Simulation summary

Within r2SCAN, NSeTi3 (Cmcm) is found to have a plasma frequency of 3.28 eV, a root mean square (RMS) electron velocity on the Fermi surface of 2.76 ×10⁵ m/s, a product of electrical resistivity ρ and carrier mean free path λ of 14.4 ×10⁻¹⁶ Ω m², a lowest Drude plasma frequency of 2.71 eV, a maximum Drude plasma frequency of 3.82 eV and a figure of merit ρλ along the optimal transport axis of 11.4 ×10⁻¹⁶ Ω m².
Sc12Pt6Bi (Im-3) was studied in r2SCAN, where its Sc 3d projected DOS at the Fermi level (states/eV per Sc atom) equals 0.65, its Pt 5d projected DOS at the Fermi level (states/eV per Pt atom) equals 0.076, its Bi 6s projected DOS at the Fermi level (states/eV per Bi atom) equals 0.017 and its Bi 6p projected DOS at the Fermi level (states/eV per Bi atom) equals 0.12.
Within r2SCAN+rVV10, ordered Rb0.5Li0.5GaBr4 (R-3) is found to have a formation energy from the elements of -1.30 eV atom⁻¹.
BaCu2SnSe4 (barium copper tin selenide) (I222) was studied in r2SCAN+rVV10, where its formation energy from the elements equals -0.83 eV atom⁻¹.
Within r2SCAN, InRu2Sc (P4/mmm) is found to have a net magnetic moment μ of 0.14 μ_B/atom.
Within r2SCAN, Y3CrB7 (Cmcm) is found to have a cell volume per atom of 11.6 Å³/atom.
Within r2SCAN, Zr2MoO4(PO4)2 (zirconium molybdenum phosphate) (Pbcn) is found to have an average volume of zirconium atoms by Bader partitioning of 10.2 Å3, an average volume of molybdenum atoms by Bader partitioning of 11.6 Å3, an average volume of phosphorus atoms by Bader partitioning of 2.8 Å3 and an average volume of oxygen atoms by Bader partitioning of 17.9 Å3.
P2Pt7Sb2Y (I4/mmm) was studied in r2SCAN, where its mean net atomic charge of Y from Bader analysis equals 1.79 e, its mean net atomic charge of Pt from Bader analysis equals -0.53 e, its mean net atomic charge of Sb from Bader analysis equals 0.66 e and its mean net atomic charge of P from Bader analysis equals 0.30 e.